Calculated properties

β-phase Si3N4(0001) with surface group densities of 6.0 nm⁻² (NH2) and 6.0 nm⁻² (NH), reaction N-H* + Ir(acac)3 → N-Ir(acac)2* + Hacac (first ligand exchange), lateral cell area of 1.50 nm² / r2SCAN+rVV10 / zero-point correction to the activation barrier (from the adsorbed state): -0.03 eV
hydroxylated alpha-Al2O3 (0001) surface with 15.3 bridging OH groups per square nanometre, reaction O-H* + (O)2MoCl3* → (O)3MoCl2* + HCl (later ligand exchange; following O-H* + MoCl5 → O-MoCl4* + HCl and then O-H* + O-MoCl4* → (O)2MoCl3* + HCl; the grafted Mo is bonded to two O and one OH of the surface), lateral cell area of 1.37 nm² / r2SCAN+rVV10 / zero-point correction to the activation barrier (from an intermediate): -0.17 eV
bare Si(100), with buckled dimers (p(2×2)), reaction Hf(NEtMe)4 → Hf(NEtMe)3* + NEtMe* (dissociative adsorption), lateral cell area of 1.18 nm² / r2SCAN+rVV10 (remark: crowded by its periodic images; the saddle may be that of another motion) / zero-point correction to the activation barrier (from the adsorbed state): -0.04 eV / zero-point correction to the transition-state energy (relative to the separated reactants): 0.02 eV
bare Si(001)-2×1 surface, reaction BH3(g) → BH2* + H* (dissociative adsorption; BH2 goes to the Sb atom and H to the Si atom) at the two atoms of one dimer (bare Si and bare Sb), lateral cell area of 2.36 nm² / r2SCAN+rVV10 (remark: the adsorbed state is at another site) / zero-point correction to the activation barrier (from the adsorbed state): -0.07 eV / zero-point correction to the adsorption energy before reaction: 0.09 eV